Ru (P63/mmc), cleavage through a sheet of Se on Ru sites in the (0001) plane, 3.95 Se per nm² or 1 per 4 primitive cells of the plane, neutral cell, cut between atomic planes 2.13 Å apart, with Se on the relaxed surface after cleaving | r²SCAN | partial charge on selenium from Bader analysis: -0.35 e | shortest Se-Ru interatomic distance: 2.49 Å | height of selenium relative to the outermost substrate atom: 0.97 Å